Task: estimate the r²SCAN+rVV10 result for TiGeTe3 (Pnma).
Answer: Ge–Te nearest-neighbor distance 2.72 angstrom and Ti–Te nearest-neighbor distance 2.73 angstrom

Task: estimate the r2SCAN result for Ca₂NiPt₂ (#71).
Answer: avg. Bader vol. (Ca) 13.5 Å3, avg. Bader vol. (Ni) 18.4 Å3 and avg. Bader vol. (Pt) 27.1 Å3

Task: estimate the r2SCAN result for Ru₂NiSi (#123).
Answer: Ru-site V_zz 2.82 ×10²¹ V/m², electric field gradient asymmetry η at the ruthenium nucleus 0.18, Ru quadrupolar coupling constant C_Q (absolute value) 31.4 MHz, maximum ruthenium nuclear quadrupole resonance (NQR) frequency 9.37 MHz, Ni-site V_zz 0.17 ×10²¹ V/m² and electric field gradient asymmetry η at the nickel nucleus 0.00

Task: estimate the r2SCAN result for Ca6Al2Sb (Immm).
Answer: ρλ along the worst axis 57.6 ×10⁻¹⁶ Ω m²

Task: estimate the HSE06 result for CaPt3O6 (Cmmm).
Answer: calculated electronic band gap 1.11 eV

Q: What does r²SCAN+U give for FeGaIrO₆ (#163)?
A: The CBM effective mass is 1.10 mₑ.

Q: What does r²SCAN+rVV10 give for O'-form phosphorus(V) oxide?
A: The elastic constant C44 is 58.9 GPa, the elastic constant C55 is 25.7 GPa and the elastic constant C66 is 39.7 GPa.

Q: What does r2SCAN give for Bi₃AsO₇ (#2)?
A: The energy above the ground-state hull is 63 meV/atom, the E_coh per atom is 4.00 eV atom⁻¹, the density ρ is 8.64 g/cm^3 and the formation energy E_f calculated with spin–orbit coupling (SOC) is -1.181 eV atom⁻¹.